DFT results

According to r2SCAN + SOC, lithium bismuth titanium oxide (LiBiTi2O6) in R3 has a spin splitting ΔEVB of 6 meV, a conduction-band spin splitting Δc of 79 meV and a CB spin-splitting coefficient α of 0.42 eV Å.
At the r2SCAN meta-GGA level, magnesium hafnium indium nitride (MgHf4InN2) in P-6m2 shows an electronic density of states N(EF) with SO coupling of 0.41 per eV per atom.
At the r2SCAN+rVV10 level, RbLiTeCl6 in P312 shows a ΔE_hull of 42 meV/atom, a cohesive energy of 2.86 eV atom⁻¹, a mass density of 2.65 g/cm3 and a formation energy per atom including spin-orbit coupling of -1.426 eV atom⁻¹.
At the r2SCAN meta-GGA level, Ca4Mg3Au in P4/mmm shows a bulk modulus B0 of 31 GPa.
At the r2SCAN meta-GGA level, Sc8CSe4S3 in R-3m shows a formation energy of -1.85 eV atom⁻¹.
According to r2SCAN meta-GGA, Ca5Al2Sn5 intermetallic in C2/m has an average Bader volume of Ca of 15.5 Å^3, an average Bader volume of Al of 18.4 Å^3 and an average Bader volume of Sn of 42.7 Å^3.
At the r2SCAN+U+rVV10 level, lead vanadium chloride (PbV2Cl6) in P-31m shows a magnetic moment of 0.00 μ_B/atom.
Experiment gives SiC (α, wurtzite, P63mc) an electron mass of 0.6 m_e. At the r2SCAN meta-GGA level, 57R-SiC in R3m shows an effective mass of electrons of 0.50 m0.
According to r2SCAN meta-GGA, calcium molybdenum boride (CaMoB3) in P21/m has a L* of 76, an a* value of -3, a b* value of 3 and a chroma in the CIE L*a*b* colour space of 4.
At the r2SCAN meta-GGA level, YCoAl3 intermetallic in Pnma shows an unscreened Drude plasma frequency ħω_p of 3.12 eV, a smallest eigenvalue of the unscreened plasma frequency tensor of 2.01 eV, a lowest volume plasmon energy Ep of 15.47 eV, a solar-weighted absorptance of an optically thick sample of 45 %, a light transmittance τv of a 10 nm layer of 28 % and a spectral width of the hyperbolic regime of 0.00 eV.
According to r2SCAN meta-GGA, AcMg2Au intermetallic in Cmcm has a bandgap calculated with spin–orbit coupling (SOC) of 0.00 eV.
According to r2SCAN+rVV10, C12H7LaN2O7 in Cc has a distance between the nearest oxygen and hydrogen atoms of 0.97 Å, a distance between the nearest carbon and hydrogen atoms of 1.08 Å, a distance between the nearest carbon and oxygen atoms of 1.26 Å, a distance between the nearest carbon and nitrogen atoms of 1.33 Å and a distance between the nearest lanthanum and oxygen atoms of 2.45 Å.
At the r2SCAN+rVV10 level, bismuth indium sulfide (BiInS2) in R-3m shows a 6s-projected local density of states at the Fermi level per eV per bismuth atom of 0.014, a 6p-projected local density of states at the Fermi level per eV per bismuth atom of 0.45, a 5s-projected local density of states at the Fermi level per eV per indium atom of 0.010, a 5p-projected local density of states at the Fermi level per eV per indium atom of 0.006 and a 3p-projected local density of states at the Fermi level per eV per sulfur atom of 0.017.
At the r2SCAN meta-GGA level, Ti3Rh2Sn3 intermetallic in P-62m shows a resistivity–mean free path product along the worst axis of 27.3 ×10⁻¹⁶ Ω m² and a current spin polarization of -4 %.
According to r2SCAN meta-GGA, Pd8Te2Se in C2/m has an average net Bader charge per Pd atom of -0.06 e, an average net Bader charge per Te atom of 0.34 e and an average net Bader charge per Se atom of -0.17 e.
At the r2SCAN+rVV10 level, Fr6ICl5 in C2/m shows a number of electrons in occupied 5p states per I atom of 5.7, a centre of gravity of the occupied I 5p states with respect to the top of the valence band of -0.10 eV, a number of electrons in occupied 3p states per Cl atom of 5.8 and a centre of gravity of the occupied Cl 3p states with respect to the top of the valence band of -0.86 eV.
According to r2SCAN meta-GGA, Y3Au3Zn8 intermetallic in C2/m has an elastic stiffness C44 of 40.8 GPa, an elastic stiffness C55 of 30.3 GPa, an elastic stiffness C66 of 36.3 GPa, an elastic stiffness C15 of 1.7 GPa, an elastic stiffness C25 of -18.1 GPa and an elastic stiffness C35 of 11.7 GPa.
According to r2SCAN meta-GGA, lanthanum indium germanide (LaIn2Ge) in P4/mmm has an imaginary part of the dielectric constant due to interband transitions at 3 eV of 9.0 and an imaginary part of the dielectric constant due to interband transitions at 5 eV of 6.8.
At the r2SCAN meta-GGA level, Y8PtSe4S3 in R-3m shows an electric field gradient Vzz at S of -1.76 ×10²¹ V/m², a S quadrupolar asymmetry parameter ηQ of 0.56, a S NQCC (absolute value) of 2.95 MHz and a highest pure quadrupole resonance frequency of sulfur of 1.55 MHz.
According to r2SCAN meta-GGA, Y7In intermetallic in Fm-3m has a distance between the nearest yttrium and indium atoms of 3.54 Å and a dNN(Y–Y) of 3.54 Å.
According to r2SCAN meta-GGA, Ti6NbMo2 intermetallic in P-3m1 has a spectral width of the hyperbolic regime of 0.00 eV and an average interband ε₂ between 800 and 2500 nm of 55.
According to HSE06 hybrid DFT, calcium silver selenide (CaAg2Se2) in P-3m1 has a computed E_gap of 1.49 eV.
According to r2SCAN meta-GGA, Mg2Ti4CN in P-3m1 has a 3d-projected local density of states at the Fermi level per eV per titanium atom of 0.90, a 2p-projected local density of states at the Fermi level per eV per carbon atom of 0.065 and a 2p-projected local density of states at the Fermi level per eV per nitrogen atom of 0.082.
At the r2SCAN+U level, rubidium strontium plutonium oxide (Rb2SrPu2O7) in Aem2 shows an average net Bader charge per Rb atom of 0.85 e, an average net Bader charge per Sr atom of 1.63 e, an average net Bader charge per Pu atom of 2.57 e and an average net Bader charge per O atom of -1.21 e.